Computed values

formula & symmetry & system & theory & remark & lattice thermal conductivity reduction at 300 K [%] & additional thermal resistivity at 300 K [m K/kW] \\
\hline
4H-SiC & #186 & substitutional Zn impurity at the C site, 4H structure, hexagonal C lattice site, charge-neutral, spin moment 2 μ$_{B}$ per defect, 1×10²⁰ defects per cm³, orientation-averaged & HSE06 (partly with r2SCAN force constants) + T-matrix and Boltzmann transport & the same calculation in r2SCAN missed its lab check; leaves out scattering by the defect's spin or reorientation; may not be converged in the phonon mesh; from a small supercell, whose images affect the defect strongly & 71 & 5.1 \\